First-principles data

TlCl2Br in Cm, at 1.5 GPa by rVV10 (remark: without LO-TO splitting) → highest optical phonon frequency at Γ 230 1/cm
W2P3 in P-6m2 by PBEsol (remark: without LO-TO splitting) → highest optical phonon frequency at Γ 549 1/cm